First-principles data

A-La2O3, copper substituting for lanthanum (Cu_La), charge +2, spin 1, about C1 symmetry, nucleus: Cu with 4 O at 1.84 to 1.88 Å and 2 La at 3.21 to 3.22 Å, part of the defect, 3.66 Å from the atom with the most spin / r2SCAN on HSE06 geometries (remark: transition-metal guests' couplings missed their lab check; a lower, rearranged state exists) / isotropic hyperfine coupling constant a_iso for ⁶³Cu -0.85 MHz / anisotropic part (A∥ − A_iso)/2 of the ⁶³Cu hyperfine interaction 1.10 MHz
baddeleyite-type HfO2, silicon–copper complex (Si_Hf–Cu_i), charge 0, spin 1/2, about C1 symmetry, nucleus: Cu with 5 O at 2.02 to 2.23 Å, 1 Si at 2.16 Å and 2 Hf at 2.71 to 2.81 Å, part of the defect and with the most spin / HSE06 (remark: transition-metal guests' couplings missed their lab check; much of the isotropic part may be the PAW potential's error; the orbital term is left out, and may be large) / isotropic hyperfine coupling constant a_iso for ⁶³Cu 422 MHz
ZnO, copper–sodium complex (Cu_Zn–Na_Zn), charge 0, spin 1, about Cs symmetry, nucleus: Cu with 4 O at 1.84 to 1.93 Å, part of the defect and with the most spin / PBEsol on HSE06 geometries (remark: transition-metal guests' couplings missed their lab check; much of the isotropic part may be the PAW potential's error; the orbital term is left out, and may be large) / isotropic hyperfine coupling constant a_iso for ⁶³Cu -131 MHz